DFT results

With DD-r2SCANH, we obtain for zinc-blende BP a smallest vertical gap relative to the band gap Eg, both from DD-r2SCANH of 2.27 eV.
Calculations on Ca(BH4)2 (P3121) with DD-r2SCANH yield a smallest vertical gap relative to the band gap Eg, both from DD-r2SCANH of 0.03 eV.
With DD-r2SCANH with spin-orbit coupling, we obtain for K2Se2 (#189) a smallest vertical gap relative to the band gap Eg, both from DD-r2SCANH of 0.56 eV.
Calculations on Rb2PtS2 (#71) with DD-r2SCANH with spin-orbit coupling yield a smallest vertical gap relative to the band gap Eg, both from DD-r2SCANH of 0.62 eV.
Calculations on RbYS2 (#160) with DD-r2SCANH with spin-orbit coupling yield a smallest vertical gap relative to the band gap Eg, both from DD-r2SCANH of 0.70 eV.
Calculations on K2C2 (#142) with DD-r2SCANH yield a smallest vertical gap relative to the band gap Eg, both from DD-r2SCANH of 0.03 eV.
Calculations on SrHPO4 (#1) with DD-r2SCANH with spin-orbit coupling yield a smallest vertical gap relative to the band gap Eg, both from DD-r2SCANH of 0.00 eV.
With DD-r2SCANH with spin-orbit coupling, we obtain for BeGeN2 (#92) a smallest vertical gap relative to the band gap Eg, both from DD-r2SCANH of 0.06 eV.
Calculations on NaCuS (#62) with DD-r2SCANH with spin-orbit coupling yield a smallest vertical gap relative to the band gap Eg, both from DD-r2SCANH of 0.08 eV.
Calculations on NaTlW2O8 (I-4) with DD-r2SCANH with spin-orbit coupling yield a smallest vertical gap relative to the band gap Eg, both from DD-r2SCANH of 0.07 eV.
With DD-r2SCANH with spin-orbit coupling, we obtain for KSbB2O6 (#9) a smallest vertical gap relative to the band gap Eg, both from DD-r2SCANH of 0.30 eV.
Calculations on LaHBr2 (P63/mmc) with DD-r2SCANH with spin-orbit coupling yield a smallest vertical gap relative to the band gap Eg, both from DD-r2SCANH of 0.00 eV.